Simulation summary

Task: estimate the DFT-r2SCAN result for the neutral point defect $\mathrm{V_{Ba}}$ in B2 Ba2 Pt7 Sr1 (C2/m) (36-atom cell).
Answer: avg. 1NN radial relaxation around the defect (+ outward, − inward) -0.048 Å and largest atomic shift in the host crystal 0.484 Å

Q: What does DFT-r2SCAN give for the (10-10) surface of LaPdCd (P-62m) (19.8 Å film)?
A: The electron work function is 2.9 eV.

Task: estimate the DFT-r2SCAN result for a neutral I vacancy in Rb2ThCl2I4 (C2/m) (36-atom cell, from the pure elements).
Answer: formation enthalpy 3.5 eV

Task: estimate the DFT-PBEsol result for V substituting for Pd in TaPd2 (Immm) (1 in 18).
Answer: substitution energy 1.7 eV

Q: What does DFT-PBEsol give for the (10-10) surface of Mg2RhAl3 (P63/mmc) (4.5 Å film)?
A: The electron work function is 3.9 eV.

Task: estimate the r2SCAN+D3(BJ) result for the point defect $\mathrm{Br_{Te}}$ (site 2 of 2) in Pt3 S1 Se3 Te2 (Cm) (1 in 12).
Answer: DOS within ~0.4 eV of E$_{F}$ 0.280 states/eV per atom

Task: estimate the DFT-PBEsol result for ZnAl2O4 spinel (Fd-3m).
Answer: computed band gap E$_{g}$ 4.0 eV

Q: What does HSE12s give for the orthorhombic YVO$_{3}$ (001) surface (7.8 Å film)?
A: The highest spin moment of any atom is 1.666 μ_B.

Q: What does DFT-r2SCAN give for the point defect $\mathrm{Mn_{Cd}}$ (next to 2 S, 1 Se and 1 Te) in Cd6 S4 Se1 Te1 (P1) (1 in 12)?
A: The lattice constant a is 4.253 Å, the cell parameter along the b axis is 7.347 Å, the unit cell dimension c is 11.24 Å, the mean dopant–neighbour distance over the 4 closest atoms is 2.541 Å and the lattice volume change on a per-atom basis is -1.125 %.

Q: What does r2SCAN+SOC give for Hg substituting for Cd in NaCdSb (P4/nmm) (1 in 8)?
A: The computed highest occupied to lowest unoccupied eigenvalue gap is 0.000 eV.

Q: What does DFT-r2SCAN give for Ge1 Ir7 Ni1 Sn3 (Cm)?
A: The DOS within ~0.4 eV of E$_{F}$ is 0.565 states/eV per atom and the E$_{mix}$ (ref. Ir$_{7}$NiGe$_{4}$ and Ir$_{7}$NiSn$_{4}$, both C2/m) is 20.51 meV/atom.

Q: What does PET-OMAD-S (machine-learned potential) give for the point defect $\mathrm{Zn_{Si}}$ in Sc3 Si1 Te2 (C2/m) (1 in 6)?
A: The substitution energy is 1.8 eV.

Q: What does DFT-r2SCAN give for Hf6 In1 N1 (R$\bar{3}$)?
A: The lattice constant a is 8.455 Å and the unit cell dimension c is 7.604 Å.

Task: estimate the r2SCAN+SOC result for Ga3 Mg2 Pd2 (C2/m).
Answer: computed band gap E$_{g}$ 0.0 eV

Q: What does r2SCAN+rVV10 give for Ge1 O6 Pb1 Te1 (P312)?
A: The m$_{e}$* is 0.43 m₀.

Task: estimate the DFT-PBEsol result for the (001) surface of LiPF6 (Fm-3m) (14.6 Å film).
Answer: computed minimum vertical band gap 7.525 eV